Calculated properties

[HSE06 hybrid DFT] NaLiRaSnSe₄ in #82: calculated lowest direct bandgap = 3.025 eV, median energy of optical transitions = 6.431 eV
[TASK] C₆H₁₂Se₂ in #2: calculated lowest direct bandgap = 2.400 eV